| formula | case | functional | remark | lower end of the estimated range of log10 of the oxidised W versus HfO2 uptake-rate ratio at 150 °C | lower end of the estimated range of log10 of the oxidised W versus HfO2 uptake-rate ratio at 250 °C | lower end of the estimated range of log10 of the oxidised W versus HfO2 uptake-rate ratio at 350 °C | upper limit of log10 of the uptake rate on oxidized W over that on HfO2 at 150 °C | upper limit of log10 of the uptake rate on oxidized W over that on HfO2 at 250 °C | upper limit of log10 of the uptake rate on oxidized W over that on HfO2 at 350 °C |
|---|---|---|---|---|---|---|---|---|---|
| W native oxide (a-WO3 model, OH coverage 4.1 nm⁻²) versus a-HfO2 (OH coverage 6.7 nm⁻²) | initial uptake of tetrakis(dimethylamido)hafnium after the inhibitor acetylacetone (enol) (100 Pa; a full layer wherever it stays), precursor at 10 Pa | transition-state theory on optB88-vdW//r²SCAN+rVV10 (no better than guessing on published processes) | r2SCAN+rVV10 missed its lab check on sticking probabilities; first steps on ideal surfaces, not a film's selectivity; one patch of a glass that a learned potential made; the limits are for a further step that takes 1 s or no time; this approach missed its lab check on selectivity; uptake on HfO2 may be too low; uptake on oxidised W is rough | 12.4 | 12.0 | 11.8 | 18.5 | 19.7 | 18.9 |